Task: estimate the PET-OMAD-S (machine-learned potential) result for In5Ga3Te8 (C2) (+0.75% shear strain between [100] and [010]).
Answer: energy relative to the unstrained cell 0.083 meV/atom and shear stress 0.127 GPa

Q: What does rigid-ion Morse (force field) give for ordered Ge0.75Si0.25O2 (P2, No. 3) (-2.25% biaxial strain parallel to (100), zero out-of-plane strain)?
A: The energy relative to the unstrained cell is 20.54 meV/atom and the mean in-plane stress, positive in tension is -16.94 GPa.

Task: estimate the PET-OMAD-S (machine-learned potential) result for hexagonal NbB2 ((0001) plane strained biaxially by -1.2%).
Answer: energy relative to the unstrained cell 3.373 meV/atom and mean in-plane stress, positive in tension -4.830 GPa

Q: What does GGA-PBEsol give for K3TaO8 (I-42m, No. 121) ((001) plane strained biaxially by +1.5%)?
A: The energy relative to the unstrained cell is 1.972 meV/atom and the mean in-plane stress, positive in tension is 1.335 GPa.